Computed values

At the transition-state theory on rev-vdW-DF2//r2SCAN+rVV10 level, the reaction [CH3O3S]* + HfCl4 → Cl* + [CH3O3S]HfCl3 at a full inhibitor layer of methanesulfonic acid (bound by MeSO3H + NH2* → CH3SO3* + NH3; 3.4 per nm²), less one molecule per cell, on amorphous Si3N4 with 4.3 NH2 and 4.3 NH per nm² (1.16 nm² cell, gas at 10 Pa) (remark: not checked against measurements; its edge-sharing tetrahedra may be unusually reactive; one patch of a glass that a learned potential made; the slab has a lower form; with estimated vibrations) shows a base-10 logarithm of the unimolecular rate constant from the adsorbed state in s⁻¹ at 250 °C of -7.3.
According to transition-state theory on rev-vdW-DF2//r2SCAN+rVV10, the reaction Si-H* + aniline → Si-NHPh* + H2 on dimerized Si(100)-(2×1) slab bearing one NH₂ per dimer along one side of the row and one H per dimer along the other (1.18 nm² supercell, gas pressure 10 Pa) (remark: this method missed its lab check on sticking probabilities; with estimated vibrations) has a base-10 logarithm of the unimolecular rate constant from the adsorbed state in s⁻¹ at 250 °C of -5.8.
At the transition-state theory on rev-vdW-DF2//r2SCAN+rVV10 level, the reaction Ru(tmm)(CO)3 → Ru(tmm)(CO)2* + CO (Ru(tmm)(CO)3 = tricarbonyl(trimethylenemethane)ruthenium) at a full inhibitor layer of acetic acid (bound by AcOH + OH* → C2H3O2* + H2O; 3.4 per nm²) on amorphous SiO₂ surface with an OH density of 4.1 nm⁻² (1.45 nm² supercell, gas pressure 10 Pa) (remark: not checked against measurements; from a constrained structure, not a true saddle; one patch of a glass that a learned potential made; the constraint may raise the top; the slab has a lower form; with estimated vibrations) shows a base-10 logarithm of the unimolecular rate constant from the adsorbed state in s⁻¹ at 250 °C of -8.7.
At the transition-state theory on rev-vdW-DF2//r2SCAN+rVV10 level, the reaction Hacac → acac* + H* (by O-H scission; Hacac = acetylacetone (enol)) on clean W(110) surface (1.13 nm² supercell, gas pressure 10 Pa) (remark: this method missed its lab check on sticking probabilities; with estimated vibrations) shows a base-10 logarithm of the unimolecular rate constant from the adsorbed state in s⁻¹ at 250 °C of 5.6.
According to transition-state theory on rev-vdW-DF2//r2SCAN+rVV10, the reaction benzotriazole → C6H4N3* + H* (by N-H scission) on amorphous Al2O3 with 7.2 OH per nm² (1.11 nm² cell, gas at 10 Pa) (remark: this method missed its lab check on sticking probabilities; a higher saddle may lie on the way; includes a surface proton's move; one patch of a glass that a learned potential made; other bonds change too; the slab has a lower form; with estimated vibrations) has a base-10 logarithm of the unimolecular rate constant from the adsorbed state in s⁻¹ at 250 °C of 6.9.
According to transition-state theory on optB88-vdW//r2SCAN+rVV10, the reaction O-[C4H12NSi]* + Hf(NMe2)4 → O-Hf(NMe2)3* + [C4H12NSi]NMe2 (Hf(NMe2)4 = tetrakis(dimethylamido)hafnium) at a full inhibitor layer of bis(dimethylamino)dimethylsilane (bound by SiMe2(NMe2)2 + H* → SiC4H12N* + C2H7N; 1.7 per nm²), less one molecule per cell, on amorphous HfO2 with 6.7 OH per nm² (1.19 nm² cell, gas at 10 Pa) (remark: not checked against measurements; from a constrained structure, not a true saddle; one patch of a glass that a learned potential made; with estimated vibrations) has a base-10 logarithm of the unimolecular rate constant from the adsorbed state in s⁻¹ at 250 °C of -6.0.
At the transition-state theory on optB88-vdW//r2SCAN+rVV10 level, the reaction [Cl]* + Ru(EtCp)2 → EtCp* + [Cl]Ru(EtCp) (Ru(EtCp)2 = bis(ethylcyclopentadienyl)ruthenium) at a full inhibitor layer of dichlorodimethylsilane (bound by SiMe2Cl2 → SiC2H6Cl* + Cl*; 1.7 per nm²), less one molecule per cell, on clean (100)-oriented TiN surface (1.78 nm² supercell, gas pressure 10 Pa) (remark: not checked against measurements; with estimated vibrations) shows a base-10 logarithm of the unimolecular rate constant from the adsorbed state in s⁻¹ at 250 °C of -6.4.
At the transition-state theory on optB88-vdW//r2SCAN+rVV10 level, the reaction [C2H5O]* + Ru(chd)(CO)3 → [C2H5O]Ru(chd)(CO)2* + CO (Ru(chd)(CO)3 = tricarbonyl(1,3-cyclohexadiene)ruthenium) at a full inhibitor layer of ethanol (bound by EtOH → C2H5O* + ½ H2; 5.7 per nm²) on clean Ru(0001) surface (1.57 nm² supercell, gas pressure 10 Pa) (remark: not checked against measurements; from a constrained structure, not a true saddle; the top may be a constrained point on the way into the layer; with estimated vibrations) shows a base-10 logarithm of the unimolecular rate constant from the adsorbed state in s⁻¹ at 250 °C of -13.8.
According to transition-state theory on rev-vdW-DF2//r2SCAN+rVV10, the reaction Ru(EtCp)2 → Ru(EtCp)* + EtCp* (Ru(EtCp)2 = bis(ethylcyclopentadienyl)ruthenium) at a full inhibitor layer of aniline (bound by aniline → C6H6N* + ½ H2; 2.6 per nm²) on clean Mo(110) surface (1.54 nm² supercell, gas pressure 10 Pa) (remark: not checked against measurements; from a constrained structure, not a true saddle; its electronic state is in doubt; with estimated vibrations) has a base-10 logarithm of the unimolecular rate constant from the adsorbed state in s⁻¹ at 250 °C of -49.3.